Calculated properties

crystal  case  method  remark  QCC C_Q for Zn-67 [MHz]
a-InGaZnO4 cooled at a rate of 3 × 10¹² K/s  Zn atom (bonded to 4 O at 1.97 to 2.03 Å), defect-free, quenched sample 5  HSE06 on r2SCAN geometries  such values missed their lab check; a learned potential made the glass  28.2